Simulation summary

When Li5AuO4 [C2/m] is calculated with DFT-r2SCAN, the calculated bandgap energy is 2.53 eV.
When the (001) surface of CrGe6Sn6Te13 [P1] is calculated with DFT-r2SCAN (remark: perhaps lowered by a distortion), the specific surface energy is 0.26 J/m2.
We ran DFT-r2SCAN on O12Pb3Y4 [P-1] and found that its calculated bandgap energy is 1.77 eV.
We ran DFT-PBEsol on NiPt2 [P-3m1] and found that its density is 18.09 g/cm³, its energy relative to the most stable decomposition products is 33 meV/atom and its electronic density of states at the Fermi level N(E_F) is 1.62 per eV per atom.
When I5RbSr2 [I4/mcm] is calculated with DFT-PBEsol, the atomic volume is 39.2 Å³ per atom.
We ran DFT-r2SCAN on Na10TaGaP6 [Pc] and found that its heat of formation is -0.61 eV per atom.
We ran DFT-r2SCAN on O9P2SiV [P-1] and found that its G-modulus is 24 GPa and its elastic modulus (E) is 56 GPa.
We ran DFT-r2SCAN on AuLuO2 [P63/mmc] and found that its G-modulus is 32 GPa and its elastic modulus (E) is 88 GPa.
We ran DFT-HSE06 on Ba5Bi2Te2 [Cmcm] and found that its calculated direct gap E_g^dir is 0.71 eV and its calculated E_gap with SO coupling is 0.44 eV.
We ran DFT-r2SCAN on the (010) surface of Ca2Ga2LaO8Y [Pmc21] and found that its valence band maximum below the vacuum level is 4.57 eV.
When Ba4CuNiTi2O12 [C2/m] is calculated with DFT-r2SCAN, the incompressibility is 124 GPa.
We ran DFT-r2SCAN on PPd2Te3 [P-3m1] and found that its heat of formation is -0.19 eV per atom.
When La2MgO4 [I4/mmm] is calculated with DFT-HSE06, the calculated bandgap energy is 4.21 eV.
We ran r²SCAN+U on yttrium cobaltite [Pnma] and found that its density is 6.35 g/cm³.
We ran DFT-r2SCAN on Ga3Yb [P63/mmc] and found that its heat of formation is -0.49 eV per atom.
We ran DFT-r2SCAN on pyrochlore neodymium dititanate and found that its incompressibility is 198 GPa.